Formula & Space group & System & Functional & Remark & Result \\
\hline
cubic Sc2O3 & Ia-3 & Mo on Sc's site, on the 8a site with 6 O neighbours at a mean 2.12 Å & DD-RSH-CAM & a charge may not be stable & lowest stable charge -3 e \\
a-InGaZnO$_{4}$ surface with an areal OH density of 6.9 × 10¹⁴ cm⁻² & - & reaction O-H* + SiH2I2 → O-SiH2I* + HI (first ligand exchange), 1.16 nm² cell & r²SCAN+rVV10 & not checked against measurements; one patch of a glass that a learned potential made & adsorption energy before reaction (negative if bound) -1.12 eV; reaction energy (from the separated reactants to the separated products) -0.72 eV; reaction energy (from the separated reactants to the adsorbed products, before desorption) -1.25 eV; desorption energy of the gaseous product 0.53 eV \\
amorphous GaZnO_x (Ga/Zn = 2/1) & - & H atom (neighbours Ga at 1.60 Å (which has 4 O), Zn at 1.82 Å (5 O); nearest O at 2.41 and 2.47 Å) at interstitial H (charge -1; as H on metal; nearest metals Ga at 1.6 Å, Zn at 1.8 Å, Ga at 2.9 Å, Ga at 3.2 Å and Zn at 3.2 Å) & LAK on r²SCAN geometries & such values missed their lab check, which had only other elements; a learned potential made the glass; usually not the lowest form at this charge & quadrupole coupling C_Q of ²H 0.079 MHz; field-gradient asymmetry η 0.18 \\
the gas-phase ligand exchange ScH2Cl + BH3 → ScH3 + BH2Cl & - & - & ωB97M-V//ωB97X-D3(BJ) & not checked against measurements & reaction enthalpy at 298 K 129.0 kJ/mol; Gibbs energy of reaction at 100 °C and 1 bar 129.3 kJ/mol; Gibbs energy of reaction at 200 °C and 1 bar 129.5 kJ/mol; Gibbs energy of reaction at 300 °C and 1 bar 129.6 kJ/mol; Gibbs energy of reaction at 400 °C and 1 bar 129.7 kJ/mol \\
amorphous In-Ga-Zn oxide (In:Ga:Zn = 1:4:1) & - & O atom (bonded to 1 In, 1 Ga and 2 Zn; 3.88 Å from the defect) at interstitial H (charge +1; as a hydroxyl; nearest metals Ga at 2.4 Å, Zn at 2.5 Å, In at 2.6 Å, In at 2.8 Å and Zn at 3.4 Å) & r²SCAN & not checked against measurements; a learned potential made the glass; without the cell's charged background, about 0.2 eV higher per unit of positive charge; with the core hole its sign may differ & initial-state O 1s binding-energy shift (relative to its element's mean in the defect-free film) -0.13 eV; initial-state O 1s binding-energy shift (relative to the same atom without the defect) 0.24 eV \\
AlCl3 on Al-terminated Al3Ti(110) with 15.0 F atoms per nm² preadsorbed & - & surface cell area 1.4 nm² & optB88-vdW//rev-vdW-DF2 & the same calculation in rev-vdW-DF2 missed its lab check on clean surfaces; the surface itself rearranges; the layer rearranges into a lower form than its reference; an adsorbed state may be short-lived; may include a further rebuilding of the surface; it binds differently on the clean surface & change in adsorption energy from the clean surface (positive if weaker) 0.78 eV \\
reaction AlH(CH3)2* → AlH(CH3)* + CH3* on Al-terminated θ-CuAl2(001) precovered with 3.8 (Cp) per nm² & - & 1.83 nm² cell & rev-vdW-DF2 & this method missed its lab check on clean surfaces' barriers; the barrier may be far too high, as the path may not begin at the reactant's lowest pose; the saddle has no imaginary mode on a rigid slab; the surface itself rearranges; the layer rearranges into a higher form than its reference, and a lower one may exist; the search may have missed a lower arrangement of the layer; it binds differently on the clean surface; the clean surface's cell may differ in width & energy of the transition state less that on the clean surface, both relative to the gas 1.85 eV \\
c-In$_{2}$O$_{3}$ & - & Zr incorporated on the In sublattice complexed with Al incorporated on the In sublattice, charge +1, on the In site with 6 O at 2.18 Å and the In site with 6 O at 2.13 to 2.23 Å, atom: Al with 6 O at 1.96 to 2.03 Å, part of the defect & PBEsol ΔSCF on r²SCAN geometries & such values missed their lab check, which had only other elements & core-level Al 2p binding-energy shift (relative to Al on In's site at charge 0) 0.33 eV \\
AlN & - & Ti incorporated on the Al sublattice complexed with Ge incorporated on the Al sublattice, in its lowest form at each charge & r²SCAN & not checked against measurements & lowest principal value of the elastic dipole (positive if it expands the crystal) (charge +1, Fermi level at the valence band top) 4.1 eV; middle principal value of the elastic dipole (positive if it expands the crystal) (charge +1, Fermi level at the valence band top) 5.9 eV; highest principal value of the elastic dipole (positive if it expands the crystal) (charge +1, Fermi level at the valence band top) 10.6 eV \\
cubic Y$_{2}$O$_{3}$ & Ia$\bar{3}$, #206 & Bi incorporated on the Y sublattice, on the Y site with 6 O neighbours at a mean 2.28 Å, net spin 1 μB at charge -1 and 0 μB at charge -2, in a metastable form at charge -2 & HISS & one charge is never the lowest (negative U); the host also self-traps holes; such values missed their lab check & emission width at 0 K (hole capture at charge -2) 0.44 eV \\
Ga-site vacancy close to the Al$_{2}$O$_{3}$/In$_{0.5}$Ga$_{0.5}$As(001) interface (As-terminated substrate) & - & 8.3 Å into the In0.5Ga0.5As from interface 1, the upper As-terminated (001) face of In0.5Ga0.5As against Al2O3, at a site bonded to 4 As & HSE06 & one site in one model; the defect moves or rebonds away from this site; this method missed its lab check & isotropic Ga-69 hyperfine coupling of the atom with the most spin (charge state 0) 1927.4 MHz \\
hydroxylated wurtzite ZnO(0001) with a bridging OH density of 5.6 × 10¹⁴ cm⁻² & - & surface Zn atom (bonded to 4 O; 1.3 Å below the adsorbate-free surface's top heavy atom; one of 2 alike) beside intact adsorbed H2O, coverage 0.92 per nm² & r²SCAN ΔSCF on r²SCAN+rVV10 geometries & the slab has an unscreened polarization field; a bond of the surface opens & final-state (screening) part of the Zn 2p3/2 shift (relative to the substrate's own line) 0.21 eV \\
adsorbed CH$_{3}$CHOH on Ru(0001) bearing 2.9 preadsorbed trimethylenemethane (tmm) units per nm² & - & 1.02 nm² cell, tmm: trimethylenemethane & rev-vdW-DF2 & - & shortest bond from adsorbate C to surface Ru 2.17 Å; shortest bond from adsorbate H to surface Ru 1.92 Å; shortest bond from adsorbate O to surface Ru 2.26 Å; longest C-H bond length within the adsorbate 1.16 Å; C-C bond length within the adsorbate 1.53 Å; C-O bond length within the adsorbate 1.50 Å \\
amorphous In-Ga-Zn oxide (In:Ga:Zn = 2:1:3) & - & Zn atom (bonded to 4 O; 2.68 Å from the defect) at interstitial H (charge -1; as H on metal; nearest metals Zn at 1.7 Å, Zn at 1.7 Å, Zn at 2.5 Å, Zn at 2.7 Å and In at 3.0 Å) & HSE06 on r²SCAN geometries & such values missed their lab check; a learned potential made the glass; usually not the lowest form at this charge; includes a lasting rearrangement of the glass & quadrupole coupling C_Q of ⁶⁷Zn 16.0 MHz \\
baddeleyite (ZrO$_{2}$) & - & Sr incorporated on the Zr sublattice complexed with C incorporated on the O sublattice, charge 0, on the O site with 3 Zr at 2.05 to 2.16 Å, atom: Zr with 6 O at 1.96 to 2.33 Å and 1 C at 2.18 Å, 2.2 Å from the defect & HSE06 ΔSCF on r²SCAN geometries & such values missed their lab check, which had only other elements & core-level Zr 3d binding-energy shift (relative to the perfect crystal) -0.92 eV \\
amorphous InZnO_x (In/Zn = 1/3) & - & In atom (bonded to 5 O; 3.81 Å from the defect) at interstitial H (charge -1; as a hydroxyl; nearest metals Zn at 2.3 Å, Zn at 2.4 Å, Zn at 2.5 Å, Zn at 2.5 Å and Zn at 2.5 Å) & r²SCAN & not checked against measurements; a learned potential made the glass; it may ionize in a larger cell; metals trap two of the electrons, and in HSE06 such forms are almost never as stable as charge +1; without the cell's charged background, about 0.2 eV higher per unit of positive charge; with the core hole its sign may differ & initial-state In 1s binding-energy shift (relative to its element's mean in the defect-free film) -0.48 eV; initial-state In 1s binding-energy shift (relative to the same atom without the defect) 0.05 eV \\
wurtzite GaN & P63mc & Ir on Ga's site, charge 0, spin 1, about Cs symmetry, nucleus: Ga with 4 N at 1.94 to 1.96 Å, 3.22 Å from the atom with the most spin, mean of 2 alike & HSE06 & the isotropic part lacks core polarization & isotropic ⁶⁹Ga hyperfine coupling a 28.5 MHz; axial ⁶⁹Ga hyperfine coupling b (A∥ = a + 2b) 1.73 MHz \\
diffusion of the pair of substitutional Pt and a vacancy on Ni sites in bulk CsCl-type NiAl & - & - & RPBE & not checked against measurements & migration barrier 2.60 eV \\
pristine anatase TiO$_{2}$(101) & - & F atom (bonded to C; one of 2 alike) of intact adsorbed CHF3, coverage 0.86 per nm² & r²SCAN ΔSCF on r²SCAN+rVV10 geometries & not checked against measurements & core-level F 1s binding-energy shift (relative to F bonded to C in gaseous CHF3) -0.85 eV; initial-state part of the F 1s shift (relative to F bonded to C in gaseous CHF3) 0.36 eV; final-state (screening) part of the F 1s shift (relative to F bonded to C in gaseous CHF3) -1.21 eV \\
P42/nmc-phase HfO$_{2}$ with 12.5% Al and 6.25% Si cation substitution, compensated by vacancies on 3.12% of the O sites & - & stress-free, one quasi-random Hf26Al4Si2O62 cell & r²SCAN & the same calculation in r2SCAN+rVV10 missed its lab check; the tetragonal cell is distorted, and is tetragonal only on average & energy relative to the polar Pca21 phase -86.7 meV per formula unit \\
gas-phase ligand exchange Ni(acac)2 + Al(CH3)3 → Ni(acac)(CH3) + Al(acac)(CH3)2 & - & acac: acetylacetonate & r²SCAN-D4//ωB97X-D3(BJ) & not checked against measurements; a ground state's spin is unsure & transition-state enthalpy at 298 K (relative to the separated reactants, triplet path, step 2 of 2) -56.5 kJ/mol \\
the reaction Rh(C2H4)2(acac)* → Rh(CH3C(O)CHC(CH2)O)(C2H4)2* + H* on Rh(211) precovered with 7.9 O per nm² & - & 1.78 nm² cell, acac: acetylacetonate & r²SCAN+rVV10//rev-vdW-DF2 & the same calculation in rev-vdW-DF2 missed its lab check on clean surfaces' barriers; the surface itself rearranges; any barrier to entering the layer is left out; the slab's lower magnetic state isn't used & energy of the transition state relative to the gas-phase reactant -0.58 eV \\
Si & - & Mn interstitial complexed with substitutional Ga, charge 0, spin 2, about Cs symmetry, nucleus: Ga with 4 Si at 2.34 to 2.47 Å and 1 Mn at 2.49 Å, part of the defect, 2.49 Å from the atom with the most spin & r²SCAN on HSE06 geometries & the isotropic part lacks core polarization; in a test radical the isotropic part was over 25% off the all-electron value & isotropic ⁶⁹Ga hyperfine coupling a -16.6 MHz; axial ⁶⁹Ga hyperfine coupling b (A∥ = a + 2b) -3.78 MHz \\
CoSi$_{2}$(111) (bare, Si-Co-Si termination) & - & Cl atom (bonded to Mo) of intact adsorbed MoOCl4, coverage 0.91 per nm² & r²SCAN on r²SCAN+rVV10 geometries & partly dissociated, with a bond stretched by over 18%; at best metastable, as a reacted form is lower & Bader charge of Cl (ground state) -0.50 e \\